Calculated properties

When the band of the O-H stretch of OH bonded to Si (one mode per cell) at the reacting site before the step O-SiMe3* + SiH2(NEt2)2 → O-SiH2(NEt2)* + SiMe3(NEt2) (earlier: SiMe3(NMe2) binds at O-H and loses NMe2 as HNMe2) on α-cristobalite SiO2(101) with 4.9 single silanols per nm² (1.6 nm² cell) is calculated with PBEsol (remark: such values missed their lab check in r2SCAN+rVV10), the ν̃_harm is 3652 cm^-1.